Formula & Symmetry & System & Theory & Remark & Result \\
\hline
monoclinic ZrO2 & P21/c & Al on Zr's site next to a vacancy of O, in its lowest form at each charge & HSE & not checked against measurements & relaxation volume ΔV_rel of the 0 charge state -3.3 Å³ \\
wurtzite GaN & P63mc & interstitial H next to interstitial H, in its lowest form at each charge & r²SCAN & not checked against measurements & relaxation volume ΔV_rel of the 0 charge state 5.0 Å³; strain derivative of the formation energy in charge state 0 under tensile biaxial strain in the (001) plane -109 meV/%; strain derivative of the defect formation energy under uniaxial tension along [100], charge state 0 -37 meV/% \\
vanadium disilicide (VSi2) & P6222 & interstitial chlorine atom (Cl_i) & r²SCAN & - & relaxation volume in a 243-site supercell 26.8 Å³; d_min(defect–V) 2.12 Å; Bader charge of the Cl defect atom -1.29 e \\
theta-aluminum(III) oxide & - & interstitial chlorine atom (Cl_i), in the lowest-lying minimum on its diffusion path & r²SCAN & not checked against measurements & relaxation volume in charge state -1 with the Fermi level at the valence band maximum 17.2 Å³; relaxation volume at charge -1, Fermi level at the bottom of the conduction band 10.0 Å³ \\
Al3 Ni2 & P-3m1 & aluminum vacancy defect (Vac_Al), Wyckoff multiplicity 1, site symmetry -3m. & r²SCAN & - & relaxation volume in a 135-site supercell -4.8 Å³ \\
titanium(III) nitride (TiN) & - & phosphorus atom occupying a titanium lattice site (P_Ti) & r²SCAN & not checked against measurements & relaxation volume -2.0 Å³; rate of change of formation energy with (001) in-plane biaxial tensile strain 57 meV/%; strain coefficient of the formation energy for uniaxial stress along [100], tension positive 23 meV/% \\
β-Ga2O3 & C2/m & Ca on Ga's site, in its lowest form at each charge & HSE & not checked against measurements & relaxation volume ΔV_rel of the 0 charge state 13.4 Å³ \\
zinc monoxide (ZnO) & - & cobalt atom occupying a zinc lattice site (Co_Zn), lowest formation energy configuration for each q & r²SCAN & not checked against measurements & relaxation volume ΔV_rel of the 0 charge state 0.0 Å³; strain derivative of the formation energy in charge state 0 under tensile biaxial strain in the (001) plane 0 meV/%; strain derivative of the defect formation energy under uniaxial tension along [100], charge state 0 0 meV/% \\